When ZnAgNiSr (R3m) is calculated with SCAN+rVV10, the volume is 21.1 Å³ per atom.